First-principles data

At the PBEsol level, a neutral C interstitial in TaNbC2 (space group R-3m) (28-atom cell) shows a maximum host-atom displacement of 0.352 Å. According to PBE, a neutral P interstitial in InGaPAs (space group Cm) (36-atom cell) has a maximum host-atom displacement of 1.319 Å. According to PBEsol, neutral interstitial lanthanum (La_{i}) in BaMg4La (space group No. 216) (calculated in a cell of 24 atoms) has a maximum host-atom displacement of 1.341 Å. At the PBEsol level, neutral interstitial copper (Cu_{i}) in BSb (space group No. 216) (calculated in a cell of 32 atoms) shows a maximum host-atom displacement of 0.084 Å. At the PBEsol level, a neutral Al interstitial in Zr4Al2CN (space group P-3m1) (32-atom cell) shows a maximum host-atom displacement of 1.808 Å. At the PBE level, a neutral O vacancy (site 2 of 2) in SiCO4 (space group C2221) (24-atom cell) shows a maximum host-atom displacement of 0.441 Å. At the PBE level, neutral interstitial copper (Cu_{i}) in ordered Sn0.375Si0.125Ge0.5 (space group No. 215) (calculated in a cell of 32 atoms) shows a maximum host-atom displacement of 0.106 Å. According to PBEsol, a neutral Te interstitial in HgZnSeTe (space group R3m) (28-atom cell) has a maximum host-atom displacement of 2.376 Å. According to r2SCAN, neutral interstitial hydrogen (H_{i}) in CsCl-type CaTl (calculated in a cell of 32 atoms) has a maximum host-atom displacement of 0.286 Å. At the PBEsol level, neutral interstitial tellurium (Te_{i}) in KLiTe (space group No. 129) (+1.5% biaxial strain in the (001) plane, 24-atom supercell) shows a maximum host-atom displacement of 1.121 Å. According to LDA, neutral interstitial hydrogen (H_{i}) in normal spinel MgGa2O4 (calculated in a cell of 28 atoms) has a maximum host-atom displacement of 0.305 Å. At the r2SCAN level, neutral interstitial copper (Cu_{i}) in Cs2SiF6 (space group No. 225) (calculated in a cell of 36 atoms) shows a maximum host-atom displacement of 0.009 Å. According to PBE, neutral interstitial oxygen (O_{i}) in hexagonal close-packed Ru (calculated in a cell of 36 atoms) has a maximum host-atom displacement of 0.151 Å. At the PBE level, a neutral N interstitial in Co3O4 (space group Fd-3m) (28-atom cell) shows a maximum host-atom displacement of 0.797 Å. According to rev-vdW-DF2, neutral interstitial molybdenum (Mo_{i}) in ordered MoS1.5Te0.5 (space group No. 31) (calculated in a cell of 24 atoms) has a maximum host-atom displacement of 0.934 Å. At the PBEsol level, neutral interstitial oxygen (O_{i}) in rutile SnO2 (space group No. 136) (calculated in a cell of 24 atoms) shows a maximum host-atom displacement of 0.724 Å. At the PBE level, neutral interstitial cadmium (Cd_{i}) in ordered Cd0.5Zn0.5S0.5Se0.5 (space group No. 8) (calculated in a cell of 36 atoms) shows a maximum host-atom displacement of 0.160 Å. According to PBEsol, neutral interstitial antimony (Sb_{i}) in SrZrPd2Sb2 (space group No. 160) (calculated in a cell of 24 atoms) has a maximum host-atom displacement of 0.490 Å. At the PBEsol level, a neutral O vacancy (site 3 of 4) in BaSrRu2O6 (space group Amm2) (30-atom cell) shows a maximum host-atom displacement of 0.098 Å. According to PBEsol, neutral interstitial hydrogen (H_{i}) in GeSi2N4 (space group No. 74) (calculated in a cell of 28 atoms) has a maximum host-atom displacement of 0.229 Å. At the rVV10 level, neutral interstitial hydrogen (H_{i}) in GeS2 (space group No. 72) (-2.4% biaxial strain in the (001) plane, 36-atom supercell) shows a maximum host-atom displacement of 0.241 Å. According to PBEsol, neutral interstitial indium (In_{i}) in zincblende InP (space group No. 216) (calculated in a cell of 32 atoms) has a maximum host-atom displacement of 0.133 Å. At the PBE level, neutral interstitial gallium (Ga_{i}) in Ga3P2Bi (space group No. 119) (calculated in a cell of 30 atoms) shows a maximum host-atom displacement of 0.233 Å. At the r2SCAN level, neutral interstitial lithium (Li_{i}) in gamma-MgH2 (space group No. 60) (calculated in a cell of 24 atoms) shows a maximum host-atom displacement of 0.254 Å. At the PBEsol level, neutral interstitial fluorine (F_{i}) in BeCdSeS (space group No. 25) (calculated in a cell of 32 atoms) shows a maximum host-atom displacement of 1.588 Å. According to PBEsol, neutral interstitial oxygen (O_{i}) in ordered Hf0.25Ti0.75N (space group No. 12) (calculated in a cell of 32 atoms) has a maximum host-atom displacement of 0.359 Å. According to r2SCAN, neutral interstitial zirconium (Zr_{i}) in ZrSi2 (space group No. 63) (calculated in a cell of 30 atoms) has a maximum host-atom displacement of 2.054 Å. At the PBE level, neutral interstitial cesium (Cs_{i}) in Cs2CoNiCl6 (space group No. 164) (calculated in a cell of 30 atoms) shows a maximum host-atom displacement of 1.132 Å. According to r2SCAN, a neutral Li interstitial in MgO2 (space group Pa-3) (24-atom cell) has a maximum host-atom displacement of 0.263 Å. At the PBE level, neutral interstitial hydrogen (H_{i}) in ordered AgBr0.75Cl0.25 (space group No. 221) (calculated in a cell of 32 atoms) shows a maximum host-atom displacement of 0.984 Å. At the PBE+D3(BJ) level, a neutral Li interstitial in HfSnS4 (space group P-3m1) (24-atom cell) shows a maximum host-atom displacement of 0.204 Å. According to PBE, neutral interstitial copper (Cu_{i}) in Zr3N4 (space group No. 141) (calculated in a cell of 28 atoms) has a maximum host-atom displacement of 1.302 Å.